DFT results

At the r²SCAN+rVV10 with HSE06 band edges level, an As_{Te} center in rhombohedral SbSiTe3 (R-3) (defect formation energy minimized over growth conditions) shows a formation energy at the VBM for charge state 0 of 0.48 eV and a formation energy at the VBM for charge state -1 of 0.49 eV. According to DFT-r2SCAN, the (110) face of G-phase Al12Mn (outermost layer Al, subsurface 2 Al) has a surface relaxation Δz of the outer Al atoms (relative to the slab center, outward positive) of 0.03 Å.